First-principles data

- Co$_{3}$Fe (space group Cmmm, orthorhombic): SCAN net moment 2.02 μB/atom